Computed values

Calculations on orthorhombic Pmc2₁ MgZnO2 with Sb at 1.3×10²¹ cm⁻³ on 6.25% of Mg sites (long-range-ordered alloy, q = 0 dopant with periodic images, r2SCAN lattice of the undoped host, site point group m, no SOC) with LAK on r²SCAN geometries (remark: not checked against measurements; another form is close in energy, and other methods may prefer it) yield a theoretical centroid of the second-lowest in-gap impurity band, measured from the valence band maximum of 0.70 eV, a theoretical E − E_V at the bottom of the second-lowest in-gap impurity band of 0.59 eV, a theoretical E_top of the second-lowest in-gap impurity band − E_VBM of 0.71 eV, an occupation of the second in-gap impurity band counted up from the lowest of 100 %, a share on Sb of the second-lowest impurity band in the gap of 24 % and a fraction on the neighbours of Sb of the second-lowest impurity band in the gap of 55 %. With TASK on r²SCAN geometries, we obtain for Ge_Zn-doped MgZnO2 (Pmc2_1, 3.12% of Zn sites, 6.6×10^20 cm^-3) (long-range-ordered alloy, q = 0 dopant with periodic images, r2SCAN lattice of the undoped host, site point group m, no SOC) (remark: not checked against measurements; another form is close in energy, and other methods may prefer it) a theoretical centroid of the second-lowest in-gap impurity band, measured from the valence band maximum of 1.77 eV, a theoretical E − E_V at the bottom of the second-lowest in-gap impurity band of 1.72 eV, a theoretical E_top of the second-lowest in-gap impurity band − E_VBM of 1.78 eV, an occupation of the second in-gap impurity band counted up from the lowest of 100 %, a share on Ge of the second-lowest impurity band in the gap of 25 % and a fraction on the neighbours of Ge of the second-lowest impurity band in the gap of 54 %.